Ta<sub>5</sub>NbS<sub>6</sub> (tantalum niobium sulfide) (space group P-31m, #162)
functional: DFT-LDA
volume: 14.7 Å^3/atom

CaPdP (calcium palladium phosphide) (space group P6<sub>3</sub>/mmc, #194)
functional: r2SCAN+SOC
average DOS within approximately ±0.2 eV of the Fermi level: 0.572 states/eV per atom